At the r²SCAN+rVV10 with HSE06 band edges level, CoSi(110) on top of PbTi<sub>3</sub>O<sub>7</sub>(100) (remark: this method failed a lab check: a barrier's change between two metals on one substrate) shows a φ<sub>Bn</sub> of 0.97 eV and a φ<sub>Bp</sub> of 2.32 eV.
At the r2SCAN level, a Sb/AlN(000-1) Schottky junction shows a specific interfacial energy of 1.71 J/m².